First-principles data

* RbPuI4 (C2/m): r2SCAN+rVV10 in-plane effective electron mass m*_e,∥ 5.0 m₀, DOS effective mass m_d* of the conduction band 7.5 m₀, 300 K effective density of conduction-band states N_C 5.1e+20 cm^-3, energy separation to the next conduction band of the same spin 0.20 eV, absolute energy difference between the majority- and minority-spin conduction band edges 1.72 eV, m_h* 21 m₀
* YIrPtGe2 (P4/nmm): r2SCAN meta-GGA real part of the dielectric function at 633 nm -2.1, imaginary part of the dielectric function at 633 nm 17
* kyawthuite (BiSbO4) (C2/c): r2SCAN meta-GGA r2SCAN band gap before spin-orbit correction 2.94 eV
* Zr2Ti3Ru (R-3m): r2SCAN meta-GGA electronic density of states at the Fermi level N(E_F) 1.08 per eV per atom
* Ag2GaS3 (Imm2): r2SCAN meta-GGA interband contribution to ε_2 at 3 eV 1.5, interband contribution to ε_2 at 5 eV 6.8
* La2Ag2Ti3O10 (I4/mmm): r2SCAN meta-GGA ΔE_hull 38 meV atom⁻¹, cohesive energy of the solid 6.23 eV per atom, theoretical density 6.24 g/cm3
* La3Ag2Ga9 (Immm): r2SCAN meta-GGA hyperbolic bandwidth 0.00 eV, mean imaginary part of the interband dielectric function from 800 to 2500 nm 44
* CeRu3B2 (P6/mmm): r2SCAN meta-GGA mean imaginary part of the interband dielectric function from 800 to 2500 nm 42
* LiFePt6 (Fm-3m): r2SCAN meta-GGA distance between the nearest iron and platinum atoms 2.73 Å, distance between the nearest lithium and platinum atoms 2.73 Å
* FePd5Zn4 (P4/mmm): r2SCAN meta-GGA mean Bader atomic volume of iron 10.9 Å^3, mean Bader atomic volume of palladium 16.7 Å^3, mean Bader atomic volume of zinc 11.2 Å^3
* V12Rh3Ga (Pmmm): r2SCAN meta-GGA electronic density of states at the Fermi level N(E_F) 0.70 per eV per atom
* SrMgPaN3 (P2_1/m): r2SCAN meta-GGA electron effective mass 3.10 m₀
* Sc8P3NS4 (R-3m): r2SCAN meta-GGA P-site V_zz -0.29 ×10²¹ V/m², EFG asymmetry parameter η at the P site 0.83, N-site V_zz 0.40 ×10²¹ V/m², EFG asymmetry parameter η at the N site 0.00, N quadrupolar coupling constant C_Q (absolute value) 0.196 MHz, maximum nitrogen nuclear quadrupole resonance (NQR) frequency 0.147 MHz
* BaPbCu2F8 (I422): HSE06 hybrid DFT computed energy gap 4.82 eV
* HgSc2S4 (Fd-3m): r2SCAN meta-GGA electron effective mass 0.16 m₀
* CsScVF6 (Imma): r2SCAN+U mean atoms-in-molecules (AIM) charge on Cs 0.95 e, mean atoms-in-molecules (AIM) charge on Sc 2.24 e, mean atoms-in-molecules (AIM) charge on V 1.64 e, mean atoms-in-molecules (AIM) charge on F -0.80 e